Computed values

reaction Cu(hfac)(cod)(g) + 3/8 Si2H6(g) → Cu(s) + 3/4 SiH3OC(CF3)(CHC(CF3)(O))(g) + 5/8 cyclo[CH2CHCHCH2CHCHCHCH](g) + 3/8 cyclo[CHCHCHCHCHCHCHCH](g) + 3/8 C2H4(g) + 1/2 CO(g) + 3/2 HF(g), cod: 1,5-cyclooctadiene, hfac: hexafluoroacetylacetonate / ωB97M-V with measured sublimation enthalpies (remark: this method missed its lab check) / ΔH$_{rxn}$(298 K): 0.86 eV